DFT-HSE06 predicts that Sr4Bi2O (I4mm) has a computed bandgap of 1.4 eV.

r²SCAN+rVV10 gives RbCuBr₂ (P4₂/m, #84) a computed bandgap of 2.1 eV.

DFT-HSE06 predicts that Ag2Te (P21/c) has a computed bandgap of 0.7 eV. In the lab, it shows a band gap of 0.06 eV.

DFT-r2SCAN predicts that SrCaPb₂S₄ (P4/nmm, #129) has a computed bandgap of 1.5 eV.

DFT-HSE06 gives CaZnTi₂O₆ (P4₂/nmc, #137) a computed bandgap of 3.5 eV.

DFT-HSE06 predicts that LaGaAlH (P3m1, #156) has a computed bandgap of 0.0 eV.

DFT-HSE06 gives Zn₁₂As₂S₁₅ (Cm, #8) a computed bandgap of 2.4 eV.

DFT-r2SCAN predicts that γ-GeSi₂N₄ has a computed bandgap of 3.8 eV.